DFT results

According to DFT (PBE), ZrPb3 in Pm-3m has a magnetic moment of 0.00 μ_B/atom.

At the r²SCAN+U+rVV10 level, K3Fe5F15 in Pbam (remark: the magnetic order is undecided) shows a magnetic moment of 0.26 μ_B/atom.

At the DFT (PBE) level, Tl3VO4 in R3m shows a V/N of 21.1 Å3/atom.

According to DFT (PBEsol), K4RhO4 in I4/m (compare: mixture) has a volume V from the PBE functional revised for solids (PBEsol) of 17.99 Å3/atom, an E_form at the PBEsol level of -1.195 eV/atom and a maximum local magnetic moment (PBEsol) of 1.23 μ_B.